Computed values

* orthorhombic V$_3$PtN (Pmmm, #47): r²SCAN+SOC density of states within about 0.2 eV of the Fermi level 0.782 states/eV per atom
* rhombohedral ordered ScSe$_{0.5}$Te$_{0.5}$ (R3m, #160): DFT (PBEsol) density of states within about 0.2 eV of the Fermi level 0.674 states/eV per atom, mean Fermi velocity 2.911 10⁵ m/s, shear modulus (Hill average) 44.07 GPa, Young's modulus (Hill average) 111.4 GPa, elastic constant C11 123.9 GPa, elastic constant C12 39.86 GPa
* tetragonal YCoNiB$_2$ (I$\bar{4}$m2, #119): hybrid DFT (HSE06) density of states within about 0.2 eV of the Fermi level 0.285 states/eV per atom, shear modulus (Hill average) 120.8 GPa, Young's modulus (Hill average) 287.4 GPa, elastic constant C11 371.8 GPa, elastic constant C12 97.47 GPa, elastic constant C13 88.22 GPa
* tetragonal MoIr$_2$CuAl$_4$ (P4mm, #99): hybrid DFT (HSE06) density of states within about 0.2 eV of the Fermi level 0.250 states/eV per atom, spin polarisation near the Fermi level 40.92 %, largest spin moment on one atom 1.157 μB